First-principles data

compound  symmetry  case  functional  remark  result
BiIn$_{2}$  P6/mmm, no. 191  -  LAK  doubtful  near-Fermi-level density of states (DOS, window half-width ≈ 0.2 eV) 0.400 states/eV per atom
M'-YTaO4  P2/c  +2% uniaxial strain along [001]  PBEsol  -  longest Y–X distance (X = first-shell neighbor) 2.474 Å; ⟨ε$_{⊥}$⟩ -0.601 %